Simulation summary

When the reaction [C6H6N]* + MoO2Cl2 → Cl* + [C6H6N]MoO2Cl at a full inhibitor layer of aniline (bound by aniline + NH2* → C6H6N* + NH3; 3.8 per nm²), less one molecule per cell, on amine-functionalized monoclinic HfO2(001) bearing 3.8 bridging NH2 and 3.8 bridging OH groups per square nanometer (surface cell area 1.06 nm²) is calculated with rev-vdW-DF2//r²SCAN+rVV10 (remark: not checked against measurements; the slab has a lower form), the net reaction energy with reactants and products at infinite separation is 0.43 eV.
When MoCl5 adsorbed on a full inhibitor layer of butanethiol (bound by BuSH + OH* → C4H9S* + H2O; 5.8 per nm²) on hydroxylated (0001) face of hexagonal La2O3 at an areal OH density of 10.0 nm⁻² (at a gas pressure of 10 Pa, in a 1.20 nm² simulation cell) is calculated with transition-state theory on r²SCAN+rVV10 (remark: not checked against measurements; the slab has a lower form; the surface has many forms, and lower ones may exist; with estimated vibrations), the log10 of the equilibrium fractional coverage of the molecular (non-dissociated) precursor state at 400 °C, ignoring its reactions is -9.6.
We ran transition-state theory on optB88-vdW//r²SCAN+rVV10 on the reaction Hf(NMe2)4 → C8H23HfN4* + H* (by C-H scission; Hf(NMe2)4 = tetrakis(dimethylamido)hafnium) at a full inhibitor layer of acetone (bound by acetone → C3H5O* + ½ H2; 4.7 per nm²), less one molecule per cell, on clean W(110) (at a gas pressure of 10 Pa, in a 1.48 nm² simulation cell) (remark: not checked against measurements; with estimated vibrations) and found that its Arrhenius activation energy at 250 °C, relative to the adsorbed state is 0.67 eV, its log10 of the forward rate constant from the adsorbed state (s⁻¹) at 250 °C is 2.1, its log10 of the reverse rate constant in s⁻¹ at 250 °C is 7.3 and its log10 of the reaction probability per surface collision at 250 °C is -7.5.
We ran optB88-vdW//r²SCAN+rVV10 on the reaction Al(iBu)3 → C12H26Al* + H* (by C-H scission; Al(iBu)3 = triisobutylaluminium) at a full inhibitor layer of aniline (bound by aniline → C6H6N* + ½ H2; 5.4 per nm²) on bare Cu(111) (1.48 nm² cell) (remark: not checked against measurements; a surface atom is drawn up, over an unknown barrier; other bonds change too) and found that its E(adsorbed products) − E(separated reactants) is 0.52 eV.
When the reaction Ru(tmm)(CO)3 → Ru(tmm)(CO)2* + CO* (Ru(tmm)(CO)3 = tricarbonyl(trimethylenemethane)ruthenium) at a full inhibitor layer of 1-octanethiol (bound by OctSH → C8H17S* + ½ H2; 5.7 per nm²) on bare Ru(0001) (1.57 nm² cell, gas at 10 Pa) is calculated with transition-state theory on rev-vdW-DF2//r²SCAN+rVV10 (remark: not checked against measurements; a higher saddle may lie on the way; an unconfirmed saddle; the inhibitors move aside, over an unknown barrier; the product can fall back, so it assumes a further step that takes 1 s; with estimated vibrations), the log10(net TOF / s⁻¹) at 150 °C, without competing reactions is -38.7, the log10(net TOF / s⁻¹) at 250 °C, without competing reactions is -34.0 and the log10(net TOF / s⁻¹) at 350 °C, without competing reactions is -30.9.
We ran r²SCAN+rVV10 on the reaction Co(iPr-amd)2 → C16H33CoN4* + H* (by C-H scission, with the H going to the surface's N; Co(iPr-amd)2 = bis(N,N'-diisopropylacetamidinato)cobalt) on pristine TiN(100) (surface cell area 1.78 nm²) (remark: this method missed its lab check on barriers) and found that its ΔE‡ relative to the separated reactants is -1.63 eV.
We ran HSE06-D3(BJ)//r²SCAN+rVV10 on the reaction F* + MoOCl4 → Cl* + MoOFCl3 on a-SiO2 with 4.1 F/nm² (surface cell area 1.45 nm²) (remark: not checked against measurements; one patch of a glass that a learned potential made; the slab has a lower form) and found that its E(adsorbed products) − E(separated reactants) is -0.03 eV, its net reaction energy with reactants and products at infinite separation is 0.43 eV and its by-product desorption energy is 0.46 eV.
We ran transition-state theory on rev-vdW-DF2//r²SCAN+rVV10 on the reaction O-[C5H13O2Si]* + MoCl5 → O-MoCl4* + [C5H13O2Si]Cl at a full inhibitor layer of trimethoxy(propyl)silane (bound by Si(nPr)(OMe)3 + H* → SiC5H13O2* + CH4O; 1.6 per nm²), less one molecule per cell, on amorphous Ta2O5 with 4.7 OH per 100 Å² of surface (at a gas pressure of 10 Pa, in a 1.27 nm² simulation cell) (remark: not checked against measurements; a higher saddle may lie on the way; from a constrained structure, not a true saddle; one patch of a glass that a learned potential made; other bonds change too; the slab has a lower form; with estimated vibrations) and found that its log10(net TOF / s⁻¹) at 250 °C, without competing reactions is -17.9, its log10(net TOF / s⁻¹) at 400 °C, without competing reactions is -14.1 and its log10(net TOF / s⁻¹) at 550 °C, without competing reactions is -11.6.
When the reaction MoO2Br* + H2 → MoHOBr(OH)* on model native oxide of Mo (amorphous MoO3, 4.1 OH per nm²) bearing O-MoO2Br* from O-H* + MoO2Br2 → O-MoO2Br* + HBr (surface cell area 1.46 nm²) is calculated with HSE06-D3(BJ)//r²SCAN+rVV10 (remark: not checked against measurements; one patch of a glass that a learned potential made; the precursor's own reaction is doubtful; the reference surface relaxed to a lower form), the E(adsorbed products) − E(separated reactants) is 0.15 eV.
When MoO2Cl2 adsorbed on a full inhibitor layer of aniline (bound by aniline + OH* → C6H6N* + H2O; 3.6 per nm²) on wurtzite CoO(0001) with 5.7 bridging OH per nm² (a model of cobalt's native oxide) (1.40 nm² cell, gas at 10 Pa) is calculated with transition-state theory on r²SCAN+rVV10 (remark: not checked against measurements; with estimated vibrations), the log10 of the equilibrium fractional coverage of the molecular (non-dissociated) precursor state at 400 °C, ignoring its reactions is -0.1.
We ran transition-state theory on ωB97M-V//r²SCAN+rVV10 on MoO2Cl2 adsorbed on a full inhibitor layer of butanethiol (bound by BuSH + OH* → C4H9S* + H2O; 3.0 per nm²) on hydroxylated monoclinic ZrO2(-111), with 4.5 bridging OH per nm² (1.33 nm² cell) (remark: not checked against measurements; with estimated vibrations) and found that its Arrhenius Ea for molecular desorption at 400 °C is 2.11 eV, its log10 of the first-order rate constant for molecular desorption in s⁻¹ at 250 °C is -1.7, its log10 of the first-order rate constant for molecular desorption in s⁻¹ at 400 °C is 2.9 and its log10 of the first-order rate constant for molecular desorption in s⁻¹ at 550 °C is 5.7.
When MoF6 adsorbed on a full inhibitor layer of pyridine (bound by pyridine → C5H4N* + ½ H2; 4.6 per nm²), less one molecule per cell, on clean Mo(110) (surface cell area 1.54 nm²) is calculated with transition-state theory on r²SCAN+rVV10 (remark: not checked against measurements; the inhibitors move aside, over an unknown barrier; with estimated vibrations), the Arrhenius Ea for molecular desorption at 400 °C is 2.98 eV, the log10(ν_des / s⁻¹) for desorption of the intact molecule at 400 °C is 16.2, the log10 of the first-order rate constant for molecular desorption in s⁻¹ at 250 °C is -12.5, the log10 of the first-order rate constant for molecular desorption in s⁻¹ at 400 °C is -6.1 and the log10 of the first-order rate constant for molecular desorption in s⁻¹ at 550 °C is -2.0.
We ran ωB97M-V//r²SCAN+rVV10 on H2 adsorbed on amorphous Al2O3 with 7.2 OH per nm², carrying the product of O-H* + Ru(acac)2(CO)2 → O-Ru(acac)(CO)2* + Hacac (surface cell area 2.22 nm²) (remark: not checked against measurements; one patch of a glass that a learned potential made; the slab has a lower form) and found that its molecular E_ads, negative for exothermic adsorption is -0.91 eV.
When the reaction Si-H* + SnCl4 → Si-SnCl3* + HCl on Si(100)-(2×1) with two H per dimer, one on each dimer atom (at a gas pressure of 10 Pa, in a 1.18 nm² simulation cell) is calculated with transition-state theory on r²SCAN+rVV10 (remark: this method missed its lab check on sticking probabilities; an approximate top, which may be no true saddle), the log10(net TOF / s⁻¹) at 150 °C, without competing reactions is -9.2, the log10(net TOF / s⁻¹) at 250 °C, without competing reactions is -7.3, the log10(net TOF / s⁻¹) at 350 °C, without competing reactions is -6.0 and the log10(net TOF / s⁻¹) at 450 °C, without competing reactions is -5.0.
When the reaction O-H* + Hf(NMe2)4 → O-Hf(NMe2)3* + HNMe2 (Hf(NMe2)4 = tetrakis(dimethylamido)hafnium) at a full inhibitor layer of butylphosphonic acid (bound by BuPO3H2 + OH* → PC4H10O3* + H2O; 1.4 per nm²), less one molecule per cell, on a-WO3 surface (4.1 OH nm⁻²) representing the native oxide of tungsten (surface cell area 1.46 nm²) is calculated with rev-vdW-DF2//r²SCAN+rVV10 (remark: not checked against measurements; from a constrained structure, not a true saddle; may be too low, as electrons probably enter the slab's coarsely sampled conduction band; one patch of a glass that a learned potential made; the true top may be higher), the ΔE‡ relative to the separated reactants is -0.64 eV and the ETS(inhibited) − ETS(uninhibited), each at its best site is 0.46 eV.
We ran transition-state theory on r²SCAN+rVV10 on the reaction N-H* + Hf(NMe2)4 → N-Hf(NMe2)3* + HNMe2 (Hf(NMe2)4 = tetrakis(dimethylamido)hafnium) at a full inhibitor layer of pinacolborane (bound by HBpin + H* → BC6H12O2* + H2; 1.7 per nm²) on non-crystalline Si3N4 with 4.3 surface NH2 and 4.3 surface NH per square nanometer (at a gas pressure of 10 Pa, in a 1.16 nm² simulation cell) (remark: not checked against measurements; its edge-sharing tetrahedra may be unusually reactive; one patch of a glass that a learned potential made; the slab has a lower form; with estimated vibrations) and found that its log10(net TOF / s⁻¹) at 150 °C, without competing reactions is -14.6, its log10(net TOF / s⁻¹) at 250 °C, without competing reactions is -13.4 and its log10(net TOF / s⁻¹) at 350 °C, without competing reactions is -12.6.
When H2O adsorbed on a full inhibitor layer of bis(dimethylamino)dimethylsilane (bound by SiMe2(NMe2)2 → SiC4H12N* + C2H6N*; 1.3 per nm²) on pristine C54-TiSi2(001) (surface cell area 1.57 nm²) is calculated with r²SCAN+rVV10 (remark: the slab has a lower form), the shortest O–Ti distance between the molecule and the surface (O in the molecule, Ti in the surface) is 2.21 Å.
When MoO2Cl2 adsorbed on bare NiSi(010), in the setting Pnma, whose b is the shortest axis (1.13 nm² cell) is calculated with r²SCAN+rVV10 (remark: not checked against measurements; a structure isn't fully relaxed; includes a rearrangement of the surface; the adsorbed molecule has a nearly broken bond; the slab has a lower form), the molecular E_ads, negative for exothermic adsorption is -3.98 eV.